We ran HSE06 on Se on the Bi site (SeBi) in Rb₂KAu₃Bi₂ (R3̄m) (1 in 8) and found that its theoretical widest gap near the Fermi level is 0.979 eV and its theoretical gap between filled and empty levels is 0.000 eV.
We ran HSE06 on Y3RhIn2Al3 (P-62m) and found that its theoretical band gap is 0.00 eV.
When Co₆BSn₂ (Fm3̄m) is calculated with SevenNet-0 (machine-learned potential), the shear modulus (Hill average) is 51.11 GPa, the Young's modulus (Hill average) is 141.1 GPa, the elastic constant C11 is 261.3 GPa, the elastic constant C12 is 164.3 GPa, the elastic constant C44 is 52.92 GPa and the Poisson's ratio (Hill average) is 0.380.
We ran HSE06 on the (010) facet of Sc₂PtPdGa₄ (Amm2) (4.2 Å film) and found that its density of states within about 0.2 eV of the Fermi level is 0.446 states/eV per atom.
When the (100) surface of CuClI (P-1) (12.1 Å film) is calculated with PBEsol, the density of states within about 0.2 eV of the Fermi level is 0.955 states/eV per atom.
When the (001) surface of pyrite-type FeTe2 (Pa-3) (15.4 Å film) is calculated with r²SCAN, the ionization energy is 4.92 eV.
We ran PET-OMat-S (machine-learned potential) on a neutral P-site vacancy (VP) in Ca₃AsP₂ (P6̄2m) (36-atom cell, from the pure elements) and found that its formation energy is 1.76 eV.
When a neutral Mo-site vacancy (VMo) in La₂MoO₆ (P2₁/c) (36-atom cell, from the pure elements) is calculated with PBEsol, the formation energy is 15.26 eV.
When the (110) facet of TiRuFeAl (F4̄3m) (4.2 Å film) is calculated with PBEsol+DMFT, the theoretical band gap is 0.00 eV.
When the (010) facet of ScZr₅Rh₆ (Cmmm) (13.8 Å film) is calculated with r2SCAN+SOC, the work function is 3.95 eV.
When the (010) facet of Fe₃Ni₄ (Immm) (8.8 Å film) is calculated with PBEsol, the work function is 4.75 eV.
When C on the Se site (CSe) in rock-salt MgSe (Fm3̄m) (1 in 27) is calculated with r2SCAN+D3(BJ), the net spin moment of the cell is 2 μB and the largest spin moment on one atom is 1.220 μB.
We ran PBEsol on Tl₃In₂I₅ (C2/m) and found that its shear modulus (Hill average) is 7.30 GPa, its Young's modulus (Hill average) is 19.29 GPa, its Poisson's ratio (Hill average) is 0.321, its longitudinal speed of sound in a polycrystal is 2.131 km/s and its transverse speed of sound in a polycrystal is 1.094 km/s.
We ran PBEsol on ordered Ba₀.₇₅Sr₀.₂₅InP (I4mm) and found that its volume is 30.7 Å³ per atom.
When ordered MnAlSi₀.₂₅Ge₀.₇₅ (I4mm) is calculated with PET-OMat-S (machine-learned potential), the formation energy is -0.25 eV per atom.
When the (112̄0) facet of YAlCO (R3̄m) (6.9 Å film) is calculated with PBEsol, the ionization energy is 3.55 eV.
When the (010) surface of Na6MgSn2 (C2/m) (10.9 Å film) is calculated with LDA (remark: doubtful: it includes the strain energy of another functional's geometry), the surface energy is 0.39 J/m².
When the (001) surface of YP5 (P21/m) (5.2 Å film) is calculated with HSE12s, the theoretical band gap is 0.00 eV.
When Al2Ga4P5As (P1) is calculated with PET-OMAD-S (machine-learned potential), the volume is 20.6 Å³ per atom.
When La₃RhAl₃Ge₂ (P6̄2m) is calculated with r²SCAN, the volume is 22.6 Å³ per atom.
When MgPd₃Au₁₂ (P4/mmm) is calculated with PBEsol, the density of states within about 0.4 eV of the Fermi level is 0.334 states/eV per atom.
We ran PBEsol on Ag₂AlBSe₄ (I4̄) and found that its bulk modulus is 72 GPa.
We ran r2SCAN+SOC on the (110) facet of Cu₃AsTe₄ (Pmn2₁) (10.9 Å film) and found that its work function is 5.23 eV.
When neutral antisite In on the Ga sublattice (InGa) (site 2 of 4) in ordered In₀.₅Ga₀.₅Se₀.₁₂₅Te₀.₈₇₅ (Pm) (32-atom cell, from the pure elements) is calculated with LDA (remark: doubtful: it includes the strain energy of another functional's geometry), the formation energy is -0.03 eV.